Simulation summary

Crystal	Space group	Case	Method	Result
cristobalite-like GeSe2	I-42d, #122	O_{Se} defect	r²SCAN+rVV10	nearest-neighbor O-Ge distance (charge state 0) 1.81 Å; O displacement from the ideal lattice site, charge state 0 0.74 Å; nearest-neighbor O-Ge distance (charge state -2) 1.81 Å; O displacement from the ideal lattice site, charge state -2 0.72 Å
diamond-cubic Ge	-	O_{i} defect	DFT-r2SCAN	nearest-neighbor O-Ge distance (charge state 0) 1.80 Å